Calculated properties

When a random substitutional alloy of BiFe0.625Al0.375O3 (space group #161) is calculated with r²SCAN+U, the net spin moment m_s is 0.00 μB per atom.
We ran r²SCAN on a random substitutional alloy of Sr0.938Cr0.062O (space group #225) and found that its net spin moment m_s is 0.00 μB per atom.
When a random substitutional alloy of LaTi0.875Ga0.125O3 (space group #62) is calculated with r²SCAN+U, the net spin moment m_s is 0.00 μB per atom and the relative volume deviation from Vegard's law is 0.1 %.
When a random alloy of Mg0.938Cu0.062O (space group Fm-3m) is calculated with r²SCAN, the net spin moment m_s is 0.00 μB per atom.
When a random substitutional alloy of Ni0.625Mg0.375TiO3 (space group #148) is calculated with r²SCAN+U, the net spin moment m_s is 0.00 μB per atom.
We ran r²SCAN+rVV10 on a random substitutional alloy of Hg0.25Mn0.75Se (space group #216) and found that its net spin moment m_s is 0.00 μB per atom.
When a random substitutional alloy of Gd0.625Sc0.375AlO3 (space group #62) is calculated with r²SCAN, the net spin moment m_s is 0.00 μB per atom.
When a random alloy of Ni0.625Co0.375O (space group Fm-3m) is calculated with r²SCAN+U, the net spin moment m_s is 0.00 μB per atom.
We ran r²SCAN+U on a random substitutional alloy of (Ni0.875Mg0.125)2V2O7 (space group #14) and found that its net spin moment m_s is 0.00 μB per atom.
When a random substitutional alloy of Gd0.625Y0.375TaO4 (space group #15) is calculated with r²SCAN, the net spin moment m_s is 0.00 μB per atom.
When a random substitutional alloy of Zr0.875Cr0.125O2 (space group #14) is calculated with r²SCAN, the net spin moment m_s is 0.00 μB per atom and the relative volume deviation from Vegard's law is 0.3 %.
We ran r²SCAN on a random alloy of Gd1.25Bi0.75Sn2O7 (space group Fd-3m) (remark: The cell didn't keep the structure that is given, since the atoms of one kind of site moved 0.17 Å together, so its values are those of a distorted form) and found that its net spin moment m_s is 0.00 μB per atom.
When a random substitutional alloy of (Fe0.75Ga0.25)2O3 (space group #167) is calculated with r²SCAN+U, the net spin moment m_s is 0.00 μB per atom.
When a random substitutional alloy of Ge0.938V0.062S (space group #62) is calculated with r²SCAN+rVV10, the net spin moment m_s is 0.00 μB per atom and the relative volume deviation from Vegard's law is -0.1 %.
When a random alloy of LaTi0.125Sc0.875O3 (space group Pnma) is calculated with r²SCAN+U, the net spin moment m_s is 0.00 μB per atom.
When a random substitutional alloy of Zr0.75Ru0.25O2 (space group #14) is calculated with r²SCAN, the net spin moment m_s is 0.00 μB per atom and the relative volume deviation from Vegard's law is 1.8 %.
We ran r²SCAN+U on a random substitutional alloy of CaV0.375Sn0.625O3 (space group #62) and found that its net spin moment m_s is 0.00 μB per atom and its relative volume deviation from Vegard's law is 0.5 %.
When a random substitutional alloy of Lu2Ru0.75Sn1.25O7 (space group #227) is calculated with r²SCAN, the net spin moment m_s is 0.00 μB per atom.
We ran r²SCAN+rVV10 on a random substitutional alloy of Cd0.25Mn0.75Se (space group #216) and found that its net spin moment m_s is 0.00 μB per atom and its relative volume deviation from Vegard's law is 0.1 %.